At the r2SCAN+SOC level, a neutral Sn-site vacancy (site 2 of 2) in tetragonal Ag$_{12}$InSn$_{3}$ (P4/mmm) (32-atom host supercell, chemical potentials taken from the elemental phases) (remark: doubtful: it includes the strain energy of another functional's geometry) shows a formation energy of 0.52 eV.
According to SevenNet-0 (machine-learned potential), Hg replacing Ga (next to 3 As and 1 Se) in orthorhombic Ga$_{5}$As$_{3}$Se$_{3}$ (Pmm2) (substitution level 1/30) has a substitution energy of 0.92 eV.
At the r2SCAN+rVV10 level, Zn substituting for Sc in thortveitite (Sc2Si2O7) (C2/m) (1 in 6) shows a net spin moment of the cell of 1 μB and a largest spin moment on one atom of 0.157 μB.
At the HSE06+D3(BJ) level, monoclinic ZrSn$_{3}$S$_{7}$Se (Pm) shows a calculated widest gap near the Fermi level of 1.135 eV and a calculated gap between filled and empty levels of 1.135 eV.
At the MACE-MPA-0 (machine-learned potential) level, Ni replacing Al (14-fold site) in orthorhombic Ru$_{2}$PtAl$_{3}$ (Cmmm) (substitution level 1/12) shows a substitution energy of 2.21 eV.
According to DFT (PBEsol), C replacing N (site 7 of 7) in rhombohedral Ga$_{4}$Al$_{3}$N$_{7}$ (R3m) (4.76% C-doped) (remark: doubtful) has a net spin moment of the cell of 0.119 μB and a largest spin moment on one atom of 0.027 μB.
According to r2SCAN+D3(BJ)-ATM, orthorhombic Rb$_{2}$TiF$_{5}$ (Immm) has a largest spin moment on one atom of 0.779 μB.
At the HSE06 hybrid DFT level, a (11$\bar{2}$0)-oriented surface of rhombohedral ordered Zr$_{0.5}$Ti$_{0.5}$C (R$\bar{3}$m) (6.4 Å thick) shows a work function of 3.44 eV.
According to vdW-DF2, the (001) surface of FeCu8 (I4/mmm) (7.1 Å film) (remark: not the ground state) has a net magnetic moment of 0.32 μB/atom.
At the BEEF-vdW level, tetragonal Ti$_{2}$FePtSb$_{2}$ (I$\bar{4}$2d) (remark: doubtful: it includes the strain energy of another functional's geometry) shows a formation energy of -0.58 eV/atom.
According to HSE06 hybrid DFT, Ag replacing Cu in hexagonal YbCuSb (P6$_{3}$/mmc) (substitution level 1/8) (remark: doubtful) has a density of states within about 0.4 eV of the Fermi level of 0.059 states/eV per atom.
According to DFT (PBEsol), monoclinic Ir$_{4}$Al$_{2}$InSn$_{3}$ (Pm) has a volume of 18.0 Å³/atom.
At the r2SCAN meta-GGA level, a (1 0 0)-oriented surface of monoclinic Sc$_{2}$In$_{3}$GaN$_{6}$ (C2/m) (4.8 Å thick) (remark: doubtful) shows a work function of 3.98 eV.
According to AM05, In substituting for Au (next to 6 Sb) in Au4GeSb3 (Pm-3m) (1 in 16) (remark: doubtful: it includes the strain energy of another functional's geometry) has a substitution energy of 0.17 eV.
At the r2SCAN+SOC level, a neutral S-site vacancy (site 7 of 8) in trigonal Hf$_{2}$TaSnS$_{8}$ (P3m1) (48-atom host supercell, chemical potentials taken from the elemental phases) (remark: doubtful: it includes the strain energy of another functional's geometry) shows a formation energy of 4.29 eV.
At the AM05 level, Ti5O (C2/c) shows a density of states within about 0.4 eV of the Fermi level of 0.899 states/eV per atom.
At the DFT-LDA level, the (110) surface of Rb2TeSe2 (Cmc21) (12.7 Å film) shows an ionization energy of 3.86 eV.
At the HSE06 hybrid DFT level, tetragonal Rb$_{2}$CdF$_{4}$ (I4/mmm) shows a volume of 19.8 Å³/atom.
According to DFT (PBEsol), Ni substituting for Ge (site 1 of 3) in La2Zn3AlGe4 (C222) (1 in 12) has a substitution energy of -0.67 eV.
According to r2SCAN meta-GGA, a (11$\bar{2}$0)-oriented surface of trigonal RuCoPbO$_{6}$ (P312) (5.0 Å thick) has a mean distance to the nearest neighbour of 1.843 Å, a distance between the film's outermost nuclei of 6.408 Å and a shortest distance between two atoms of 1.647 Å.
According to DFT-LDA, Cu replacing Rh in tetragonal Mg$_{3}$TiRh$_{4}$ (P4/mmm) (substitution level 1/16) (remark: doubtful: it includes the strain energy of another functional's geometry) has a substitution energy of 0.72 eV.
At the HSE06 hybrid DFT level, Pb replacing Sn in tetragonal La$_{3}$Sn$_{4}$Bi (I4/mcm) (substitution level 1/16) shows a substitution energy of 0.20 eV.
According to WC, Bi replacing Te in tetragonal SrAgTeF (P4/nmm) (substitution level 1/8) (remark: doubtful) has a net spin moment of the cell of 0.305 μB and a largest spin moment on one atom of 0.108 μB.
At the PET-OMat-S (machine-learned potential) level, Ru8CoRhNi6 (Cm) shows a bulk modulus of 241 GPa.
According to r2SCAN meta-GGA, monoclinic Ga$_{2}$Al$_{4}$As$_{3}$Sb$_{3}$ (Pm) has a lattice constant a of 7.252 Å, a lattice constant b of 4.186 Å and a lattice constant c of 10.27 Å.
According to HSE06 hybrid DFT, Zn substituting for Pt in WMoPt2 (P4/mmm) (1 in 16) has a density of states within about 0.4 eV of the Fermi level of 0.496 states/eV per atom.
According to BEEF-vdW, a (0 1 0)-oriented surface of orthorhombic ordered Cd$_{0.5}$Hg$_{0.5}$Se$_{0.5}$Te$_{0.5}$ (Pmc2$_{1}$) (7.7 Å thick) has an electron affinity of 4.39 eV.
According to HSE06 hybrid DFT, the (100) surface of Ca2Au2Al (C2/c) (4.9 Å film) (remark: doubtful: it includes the strain energy of another functional's geometry) has a surface energy of 0.69 J/m2.
At the optB88-vdW level, Cd replacing In in hexagonal LaZnIn (P6$_{3}$mc) (substitution level 1/8) shows a density of states within about 0.4 eV of the Fermi level of 0.626 states/eV per atom.
According to HSEsol, a (10$\bar{1}$0)-oriented surface of rhombohedral IrF$_{3}$ (R$\bar{3}$c) (4.3 Å thick) (remark: doubtful) has a work function of 7.99 eV.
According to HSE06 hybrid DFT, Ga replacing Si (site 2 of 2) in tetragonal ordered Sn$_{0.25}$Si$_{0.25}$Ge$_{0.5}$ (P$\bar{4}$m2) (substitution level 1/6) has a calculated widest gap near the Fermi level of 0.315 eV and a calculated gap between filled and empty levels of 0.000 eV.
At the SG4 level, a (1 0 0)-oriented surface of tetragonal SrIrGe$_{3}$ (I4mm) (13.3 Å thick) shows a density of states within about 0.2 eV of the Fermi level of 0.450 states/eV per atom.